Computed values

With PBEsol, we obtain for the band of the umbrella of CH3 bonded to Si (2 modes per cell) at the reacting site after the step O-H* + SiMe3(NMe2) → O-SiMe2(NMe2)* + CH4 on amorphous SiO₂ with a surface OH density of 4.1 nm⁻² (computational cell 1.5 nm² in area) (remark: such values missed their lab check in r2SCAN+rVV10; one small patch, and a learned potential made the glass; the product may have lower forms) a harmonic wavenumber (intensity-weighted mean) of 1227 cm-1.
Calculations on the Ge-N pair (Ge_Si–Nᵢ) in diamond cubic elemental silicon (charge -1, C1 symmetry, local vibrational mode: the highest of 2, an asymmetric Si-N-Si stretch) with HSE06 at r2SCAN's lattice yield a harmonic wavenumber (64-site cell, one k-point) of 1206 cm-1.
With RPBE at r2SCAN's lattice, we obtain for the P-H pair (P_Si–Hᵢ) in beta-trisilicon tetranitride in No. 176 (charge 0, Cs symmetry, local vibrational mode: the 2nd highest of 3) (remark: may lie within the host's longitudinal optical band) a harmonic wavenumber of 1141 cm-1.
Calculations on a gain peak (mostly the umbrella of CH3 bonded to Si) in the infrared difference spectrum (after less before, reacting groups only, field normal to the surface, 20 cm-1 line width) of the step O-H* + SiMe3(NMe2) → O-SiMe3* + HNMe2 on amorphous Al₂O₃ with a surface OH density of 7.2 nm⁻² (computational cell 1.1 nm² in area) with r2SCAN+rVV10 (remark: such values missed their lab check in r2SCAN+rVV10; one small patch, and a learned potential made the glass; the product may have lower forms) yield a harmonic wavenumber of 1263 cm-1.
Calculations on the H-O pair (Hᵢ–Oᵢ) in ferroelectric orthorhombic hafnium(IV) oxide (charge +1, at a 3-fold site of O, C1 symmetry, local vibrational mode: the highest of 4, mainly a stretch of O-H) with RPBE at r2SCAN's lattice (remark: the structure may be metastable in r2SCAN) yield a harmonic wavenumber of 3513 cm-1.